crystal & symmetry & method & result \\
\hline
CrMo$_{2}$N$_{4}$Ru & P$\bar{3}$m1, trigonal & r²SCAN & frequency of the lowest Γ-point optical mode (negative values denote imaginary frequencies) 79.69 cm^-1 \\
C$_{2}$SiW & R3m, rhombohedral & GGA-PBEsol & frequency of the lowest Γ-point optical mode (negative values denote imaginary frequencies) 132.7 cm^-1 \\
HfMnRhTi & P4mm, tetragonal & GGA-PBEsol & frequency of the lowest Γ-point optical mode (negative values denote imaginary frequencies) 112.8 cm^-1 \\
AlGeSc & C2/m, monoclinic & GGA-PBEsol & frequency of the lowest Γ-point optical mode (negative values denote imaginary frequencies) 115.7 cm^-1 \\
Cd$_{2}$ORb$_{2}$Se$_{2}$ & C2/m, monoclinic & GGA-PBEsol & frequency of the lowest Γ-point optical mode (negative values denote imaginary frequencies) 59.07 cm^-1 \\
TaTi$_{3}$W$_{4}$ & Cmm2, orthorhombic & EAM (force field) & frequency of the lowest Γ-point optical mode (negative values denote imaginary frequencies) 27.03 cm^-1 \\
Mg$_{2}$SiZn & Amm2, orthorhombic & PET-OMAD-S (machine-learned potential) & frequency of the lowest Γ-point optical mode (negative values denote imaginary frequencies) 150.5 cm^-1 \\
AgBaSi & P2$_{1}$3, cubic & PET-MAD-S 1.6 (machine-learned potential) & frequency of the lowest Γ-point optical mode (negative values denote imaginary frequencies) 61.41 cm^-1 \\
Nb2PdAl3 & P63/mmc & MACE-MPA-0 (machine-learned potential) & frequency of the lowest Γ-point optical mode (negative values denote imaginary frequencies) 90.18 cm^-1 \\
CoGaIrSc & F$\bar{4}$3m, cubic & r²SCAN & frequency of the lowest Γ-point optical mode (negative values denote imaginary frequencies) 176.8 cm^-1 \\
Ni$_{4}$Sb$_{2}$Y & P4$_{2}$/mnm, tetragonal & PET-OMat-S (machine-learned potential) & frequency of the lowest Γ-point optical mode (negative values denote imaginary frequencies) 52.41 cm^-1 \\
CsTaSBr4 & C2 & GGA-PBEsol & frequency of the lowest Γ-point optical mode (negative values denote imaginary frequencies) 36.26 cm^-1; average high-frequency dielectric constant 4.377; isotropically averaged refractive index n(λ → ∞) 2.092 \\